formula & symmetry & case & functional & remark & magnetic moment [μB/atom] \\
\hline
tetragonal Ir1 Mn1 & P4/mmm & - & HSE06 hybrid DFT & - & 0.06 \\
tetragonal Al5 Mn1 Pt4 & P4/mmm & - & BEEF-vdW & - & 0.20 \\
tetragonal Ca1 Fe1 Sb2 & P4/nmm & - & DFT-LDA & - & 0.00 \\
Ti5Co3 & P4/mmm & at 12 GPa & DFT-LDA & doubtful: the result may owe much to the strain of another method's geometry & 0.00 \\
monoclinic Mn1 Se5 Ta1 & P2$_1$/m & - & rVV10 & not the ground state & 0.52 \\
orthorhombic Co3 Rh1 Ru2 & Pmm2 & - & WC & - & 0.81 \\
tetragonal In1 Mn1 Zr2 & P4/mmm & under 7.5 GPa pressure & r2SCAN meta-GGA & - & 0.74 \\
CoCu4In & F-43m & +1.6% biaxial strain in the (001) plane & DFT-LDA & - & 0.16 \\